Simulation summary

- coloradoite (HgTe), Hg-site Fe, 1 in 16: HSE06 total magnetic moment per cell 4 Bohr magnetons, highest spin magnetic moment among all atomic sites 3.636 Bohr magnetons
- NbTlOF<sub>4</sub> (C2), Nb-site Zr, 1 in 4: PBEsol (remark: doubtful) total magnetic moment per cell 0.168 Bohr magnetons, highest spin magnetic moment among all atomic sites 0.076 Bohr magnetons
- delafossite CuInO2 (R-3m), Si substituting for O, 1 in 26: PBEsol total magnetic moment per cell 2 Bohr magnetons, highest spin magnetic moment among all atomic sites 0.256 Bohr magnetons
- BaH<sub>4</sub>O<sub>2</sub>I<sub>2</sub> (C2/c), I-site S, 1 in 8: BEEF-vdW total magnetic moment per cell 0.999 Bohr magnetons, highest spin magnetic moment among all atomic sites 0.471 Bohr magnetons
- monoclinic VInO<sub>4</sub> (C2/m), vanadium-site Ir (site 1 of 2), 1 in 4: PBEsol total magnetic moment per cell 2 Bohr magnetons
- vanadium platinum selenide VPtSe₄, substitutional P on the Se site (site 3 of 4) in a sheet, 12.5% P doping: MS2 total magnetic moment per cell 1 Bohr magnetons, highest spin magnetic moment among all atomic sites 0.753 Bohr magnetons
- OsRb<sub>2</sub>F<sub>2</sub>Br<sub>4</sub> (C2/m), Os-site vanadium, 1 in 4: PBEsol total magnetic moment per cell 7.048 Bohr magnetons, highest spin magnetic moment among all atomic sites 1.069 Bohr magnetons
- InGaAl6N8 (P3m1), Si substituting for Al (site 5 of 6), 16.7% Si: PBEsol+D3(BJ) (remark: doubtful) total magnetic moment per cell 0.193 Bohr magnetons, highest spin magnetic moment among all atomic sites 0.104 Bohr magnetons
- RbTaP2O8 (C2/m), N substituting for O (site 2 of 3), 1 in 24: PBEsol total magnetic moment per cell 1 Bohr magnetons, highest spin magnetic moment among all atomic sites 0.530 Bohr magnetons
- HgCd<sub>2</sub>S<sub>2</sub>Te (I-4m2), Te-site Bi, 1 in 5: r2SCAN (remark: doubtful: the moment doesn't fit the electron count, so bands are partly filled on this k-mesh) total magnetic moment per cell 1.25 Bohr magnetons, highest spin magnetic moment among all atomic sites 0.348 Bohr magnetons
- MoMgN<sub>2</sub> (P6<sub>3</sub>/mmc), Mo-site Er, 1 in 8: mBEEF (remark: doubtful) total magnetic moment per cell 3.599 Bohr magnetons, highest spin magnetic moment among all atomic sites 2.706 Bohr magnetons
- monoclinic Y<sub>2</sub>O<sub>3</sub> (C2/m), Y-site Cd (site 1 of 3), 1 in 18: PBEsol total magnetic moment per cell 0.998 Bohr magnetons, highest spin magnetic moment among all atomic sites 0.150 Bohr magnetons
- GaMnLa<sub>3</sub>S<sub>7</sub> (P6<sub>3</sub>), S-site Se (site 1 of 3), 1 in 14: PBEsol (remark: not the ground state) total magnetic moment per cell 10 Bohr magnetons, highest spin magnetic moment among all atomic sites 4.187 Bohr magnetons
- fergusonite NbYO<sub>4</sub>, Nb-site In, 1 in 4: AM05 total magnetic moment per cell 2 Bohr magnetons, highest spin magnetic moment among all atomic sites 0.493 Bohr magnetons
- calcite-type FeBO<sub>3</sub>, neutral B-on-Fe antisite defect, 40-atom cell: PBEsol total magnetic moment per cell 5 Bohr magnetons, highest spin magnetic moment among all atomic sites 3.637 Bohr magnetons
- AlB2As3 (P3m1), Si substituting for As (next to 3 Al and 1 B), 1 in 27: PBEsol (remark: doubtful) total magnetic moment per cell 0.000 Bohr magnetons, highest spin magnetic moment among all atomic sites 0.000 Bohr magnetons
- AgGa2S3I (P1), neutral I vacancy, 35-atom cell: PBEsol+D3(BJ) total magnetic moment per cell 0.998 Bohr magnetons, highest spin magnetic moment among all atomic sites 0.301 Bohr magnetons
- β-InSe (P6<sub>3</sub>/mmc), In-site Ru, 1 in 16: PBEsol (remark: doubtful: the moment doesn't fit the electron count, so bands are partly filled on this k-mesh) total magnetic moment per cell 0.778 Bohr magnetons, highest spin magnetic moment among all atomic sites 0.584 Bohr magnetons
- ZrBaO<sub>3</sub> (I4/mcm), Zr-site Ir, 1 in 6: Hartree-Fock (remark: doubtful) total magnetic moment per cell 1 Bohr magnetons, highest spin magnetic moment among all atomic sites 0.766 Bohr magnetons
- La<sub>2</sub>Te<sub>3</sub>MoO<sub>12</sub> (Pnma), Te-site Bi (6-fold site), 1 in 12: PBEsol total magnetic moment per cell 1 Bohr magnetons, highest spin magnetic moment among all atomic sites 0.243 Bohr magnetons
- Fe<sub>2</sub>Cs<sub>2</sub>TeI<sub>7</sub> (P1), far pair: WC (remark: not the ground state) total magnetic moment per cell 18 Bohr magnetons, highest spin magnetic moment among all atomic sites 3.579 Bohr magnetons
- VCa<sub>3</sub>N<sub>3</sub> (Cmcm), vanadium-site Sn, 1 in 4: TM total magnetic moment per cell 1 Bohr magnetons, highest spin magnetic moment among all atomic sites 0.102 Bohr magnetons
- BiRb<sub>2</sub>CsF<sub>6</sub> (R3), neutral vacancy on the F sublattice (site 2 of 2), 40-atom cell: r2SCAN total magnetic moment per cell 0.999 Bohr magnetons, highest spin magnetic moment among all atomic sites 0.332 Bohr magnetons
- 6H-ZnS, Zn-site As (site 2 of 3), 1 in 24: r2SCAN+D3(BJ)-ATM total magnetic moment per cell 1 Bohr magnetons, highest spin magnetic moment among all atomic sites 0.377 Bohr magnetons